Simulation summary

formula; space group; functional; result
Au₂InGe; Pmmn; r2SCAN; "density 11.60 g/cm³; energy above competing phases 44 meV/atom; states at Fermi level 0.29 per eV per atom"
Y3Ni6Zn2; Im-3m; r2SCAN+rVV10; "density 7.31 g/cm³; energy above competing phases -14 meV/atom; cohesive energy 4.58 eV/atom; states at Fermi level 0.43 per eV per atom"
MnMoTeO6; P21212; r2SCAN+U+rVV10; "density 5.19 g/cm³; energy above competing phases 22 meV/atom"
Bi₃SbTe₆; R3m; r2SCAN+rVV10; "density 7.29 g/cm³; energy above competing phases 0 meV/atom; cohesive energy 2.78 eV/atom"